When Co4 Ni1 Ta1 (No. 216) is calculated with GGA-PBEsol, the c44 is 102.1 GPa, the largest local magnetic moment (spin contribution) is 0.987 μ_B, the isotropic Poisson ratio (VRH) is 0.317, the longitudinal wave speed c_L in a polycrystal is 5.717 km/s, the shear sound speed (polycrystalline) is 2.958 km/s and the elastic Debye temperature θ_D is 437.6 K.
We ran PET-OMat-S (machine-learned potential) on CdHfN2 (I41/amd) and found that its c44 is 92.54 GPa, its isotropic Poisson ratio (VRH) is 0.291, its longitudinal wave speed c_L in a polycrystal is 5.238 km/s, its shear sound speed (polycrystalline) is 2.845 km/s and its elastic Debye temperature θ_D is 402.7 K.
We ran PET-MAD-S 1.6 (machine-learned potential) on SrSiN2 (I-42d) and found that its c44 is 92.36 GPa, its isotropic Poisson ratio (VRH) is 0.281, its longitudinal wave speed c_L in a polycrystal is 7.225 km/s, its shear sound speed (polycrystalline) is 3.990 km/s and its elastic Debye temperature θ_D is 561.6 K.
We ran GGA-PBEsol on Ag2 Au1 Se4 Ti1 Tl1 (No. 111) and found that its c44 is 2.83 GPa.
We ran MACE-MPA-0 (machine-learned potential) on Ca1 Cu4 P2 (No. 166) and found that its c44 is 36.72 GPa, its isotropic Poisson ratio (VRH) is 0.334, its longitudinal wave speed c_L in a polycrystal is 5.105 km/s, its shear sound speed (polycrystalline) is 2.547 km/s and its elastic Debye temperature θ_D is 345.4 K.
We ran PET-OMAD-S (machine-learned potential) on LiAlS2 (I-42d) and found that its c44 is 32.55 GPa, its isotropic Poisson ratio (VRH) is 0.298, its longitudinal wave speed c_L in a polycrystal is 5.977 km/s, its shear sound speed (polycrystalline) is 3.208 km/s and its elastic Debye temperature θ_D is 396.0 K.
When As2 Nb1 Zr1 (No. 187) is calculated with PET-OMat-S (machine-learned potential), the c44 is 111.6 GPa, the isotropic Poisson ratio (VRH) is 0.300, the longitudinal wave speed c_L in a polycrystal is 5.403 km/s, the shear sound speed (polycrystalline) is 2.887 km/s and the elastic Debye temperature θ_D is 356.6 K.
When Ag1 As1 Cu1 O4 (No. 82) is calculated with GGA-PBEsol, the c44 is 22.62 GPa, the largest local magnetic moment (spin contribution) is 0.508 μ_B, the isotropic Poisson ratio (VRH) is 0.321, the longitudinal wave speed c_L in a polycrystal is 4.290 km/s, the shear sound speed (polycrystalline) is 2.201 km/s and the elastic Debye temperature θ_D is 310.3 K.
When Pt8 Ta1 (No. 139) is calculated with SevenNet-0 (machine-learned potential), the c44 is 52.80 GPa, the isotropic Poisson ratio (VRH) is 0.420, the longitudinal wave speed c_L in a polycrystal is 3.769 km/s, the shear sound speed (polycrystalline) is 1.401 km/s and the elastic Debye temperature θ_D is 188.5 K.
When Al3 As2 P1 (No. 119) is calculated with GFN1-xTB (tight binding), the c44 is 41.22 GPa, the isotropic Poisson ratio (VRH) is 0.301, the H_V (empirical estimate) is 4.719 GPa, the longitudinal wave speed c_L in a polycrystal is 5.714 km/s, the shear sound speed (polycrystalline) is 3.047 km/s and the elastic Debye temperature θ_D is 364.3 K.
When Mg1 P4 W1 Zn2 (No. 121) is calculated with GGA-PBEsol, the c44 is 18.75 GPa, the isotropic Poisson ratio (VRH) is 0.380, the longitudinal wave speed c_L in a polycrystal is 4.653 km/s, the shear sound speed (polycrystalline) is 2.046 km/s and the elastic Debye temperature θ_D is 249.2 K.
When Cu1 In1 Ir1 Zr1 (No. 216) is calculated with HSE, the c44 is 74.39 GPa, the isotropic Poisson ratio (VRH) is 0.369, the longitudinal wave speed c_L in a polycrystal is 4.482 km/s, the shear sound speed (polycrystalline) is 2.044 km/s and the elastic Debye temperature θ_D is 267.1 K.
When AlScZr2 (P4mm) is calculated with MACE-MPA-0 (machine-learned potential), the c44 is 60.61 GPa, the isotropic Poisson ratio (VRH) is 0.322, the longitudinal wave speed c_L in a polycrystal is 5.197 km/s, the shear sound speed (polycrystalline) is 2.660 km/s and the elastic Debye temperature θ_D is 319.2 K.
We ran PET-OMAD-S (machine-learned potential) on Nb1 Ru3 Ti2 (No. 123) and found that its c44 is 84.68 GPa, its isotropic Poisson ratio (VRH) is 0.324, its longitudinal wave speed c_L in a polycrystal is 5.962 km/s, its shear sound speed (polycrystalline) is 3.043 km/s and its elastic Debye temperature θ_D is 415.8 K.
We ran MACE-MPA-0 (machine-learned potential) on Rb2KTcO4 (I-4) and found that its c44 is 6.86 GPa, its isotropic Poisson ratio (VRH) is 0.361, its longitudinal wave speed c_L in a polycrystal is 3.187 km/s, its shear sound speed (polycrystalline) is 1.487 km/s and its elastic Debye temperature θ_D is 179.2 K.
When Cd1 Cl3 Cs2 I1 (No. 107) is calculated with PET-MAD-S 1.6 (machine-learned potential), the c44 is 4.55 GPa, the isotropic Poisson ratio (VRH) is 0.290, the longitudinal wave speed c_L in a polycrystal is 2.598 km/s, the shear sound speed (polycrystalline) is 1.412 km/s and the elastic Debye temperature θ_D is 141.0 K.